Computed values

Q: What does CCSD(T)//PBE0-D3(BJ) give for the gas-phase reaction Al(OEt)3 → AlH(OEt)2 + MeCHO (remark: not checked against measurements; the saddle lies below the separated products)?
A: The one-step activation enthalpy at 298 K is 170.0 kJ mol⁻¹.

Q: What does r2SCAN on r2SCAN+rVV10 geometries give for a C atom (in C4H12NOSi; bonded to 3 H and Si) of the adsorbed product of the step O-SiMe2(NMe2)* + N2O → O-SiMe(NMe2)(OMe)* + N2 (earlier: SiMe2(NMe2)2 binds at O-H and loses NMe2 as HNMe2) on α-cristobalite SiO2(101) with 4.9 single silanols per nm² (coverage 0.61 per nm²) (remark: the product may have lower forms)?
A: The atoms-in-molecules (AIM) charge on C in the ground state is -0.75 e, the Q_Bader of C (final state, incl. core-hole charge) is -1.42 e and the adsorbate Bader electron gain in the core-hole state (overstates charge transfer) is 0.09.

Task: estimate the binary-encounter-Bethe (BEB) theory on Hartree-Fock orbitals with an ωB97M-V threshold result for gaseous SO2 (name: sulfur dioxide) (remark: not checked against measurements).
Answer: total electron impact ionisation cross-section at 15 eV 0.178 Å², total electron impact ionisation cross-section at 20 eV 0.915 Å², total electron impact ionisation cross-section at 30 eV 2.53 Å², total electron impact ionisation cross-section at 50 eV 4.18 Å², total electron impact ionisation cross-section at 70 eV 4.79 Å² and total electron impact ionisation cross-section at 100 eV 4.96 Å²

Q: What does HSE06 + transition-state theory with r2SCAN prefactors give for O-site vacancy in an amorphous InGaZnO4 model cooled at 3 K/ps (168-atom supercell, sample 8) (remark: a learned potential made the glass; not checked against measurements; corrected for the glass's own relaxation)?
A: The lg(D / cm² s⁻¹) at 100 °C for q = +2 is -23.7, the lg(D / cm² s⁻¹) at 200 °C for q = +2 is -19.0, the lg(D / cm² s⁻¹) at 300 °C for q = +2 is -16.0 and the lg(D / cm² s⁻¹) at 400 °C for q = +2 is -13.9.

Task: estimate the r2SCAN+rVV10 result for a rearranged form of bare monoclinic HfO2(001), after replacing 0.9 O per nm² by S (1.05 nm² surface cell).
Answer: E_vac(modified) − E_vac(unmodified), each relative to the potential deep in the slab 0.13 eV

Task: estimate the r2SCAN + a Boltzmann size-effect model result for YCu2Si2 [I4/mmm] ((101)-oriented single crystal, current in the (101) plane at 90° to [010], completely diffuse boundary scattering at the surfaces) (remark: not checked against measurements; its bulk resistivity comes from a calculation that missed its lab check).
Answer: resistivity at 295 K for a film thickness of 5 nm 22.2 μΩ·cm, resistivity at 295 K for a film thickness of 10 nm 16.3 μΩ·cm and resistivity at 295 K for a film thickness of 20 nm 13.1 μΩ·cm

Task: estimate the ωB97X-D3(BJ) result for gaseous NiF3⁺ (quintet, cation of: nickel trifluoride) (remark: a ground state's spin is unsure).
Answer: minimum Ni–F distance between central atom and ligand 1.643 Å, longest centre–ligand distance r_max(Ni–F) 2.233 Å, smallest fluorine–nickel–fluorine angle 95 degrees and largest angle subtended at Ni by two F atoms 169 degrees

Task: estimate the r2SCAN on r2SCAN+rVV10 geometries result for the reaction Si-H + H2O → Si-OH + H2 of one molecule with one Si-H bond in amorphous SiCN:H dielectric whose H atomic fraction is 39% (represented by Si36N22C28H54) (search over bonds of this kind, lowest result) (remark: barely checked against measurements; the glass is a bond-switching model; probably about 0.2 eV too low, to judge by coupled cluster on molecules).
Answer: energy of the transition state with respect to the separated reactants (free molecule and glass) 1.30 eV

Task: estimate the DFT (r2SCAN) result for an O vacancy near the interface of amorphous HfO2 on amorphous InGaZnO4 (0.7 Å into the amorphous HfO2 from interface 2, total charge +1, reaction: H in the O vacancy → the vacancy + H on a nearby anion) (remark: one path at one site in one model; not checked against measurements).
Answer: forward energy barrier 1.93 eV, backward barrier 0.43 eV and reaction energy (negative = exothermic) 1.50 eV

Task: estimate the HSE06 + Boltzmann transport with a constant mean free path result for ScNiSn [Pnma] (at the r2SCAN equilibrium geometry, lattice constants ordered b < a < c) (remark: not checked against measurements).
Answer: [ρ(B) − ρ(0)]/ρ(0) (orbital, B ⊥ J, mean of three axes, Bλ = 100 T nm) 1.9 %, [ρ(B) − ρ(0)]/ρ(0) (orbital, B ⊥ J, mean of three axes, Bλ = 1000 T nm) 38 %, longitudinal orbital MR ratio [ρ(B) − ρ(0)]/ρ(0) at Bℓ = 100 T nm, three-axis mean 1.1 % and longitudinal orbital MR ratio [ρ(B) − ρ(0)]/ρ(0) at Bℓ = 1000 T nm, three-axis mean 19 %

Q: What does B2GP-PLYP-D3(BJ)//ωB97X-D3(BJ) give for gaseous IrH(PF3) (name: hydrido(trifluorophosphine)iridium) (remark: not checked against measurements)?
A: The vertical ionisation energy (VIE) is 8.36 eV, the adiabatic IP is 8.10 eV, the vertical EA is 1.09 eV and the VDE of the anion is 3.23 eV.

Task: estimate the optB88-vdW//rev-vdW-DF2 result for the surface reaction MoO2F_ads → MoO2_ads + F_ads on Mo(110) with 10.7 × 10¹⁴ cm⁻² of preadsorbed O (surface cell area 1.12 nm²) (remark: the same calculation in rev-vdW-DF2 missed its lab check on clean surfaces' barriers; the layer has a lower arrangement that the search missed; the barrier may be too high, as the path starts above the reactants' lowest state; the surface itself rearranges; the layer rearranges into a higher form than its reference, and a lower one may exist).
Answer: transition-state destabilization relative to the clean surface, both energies referenced to the gas (positive = less stable) 2.84 eV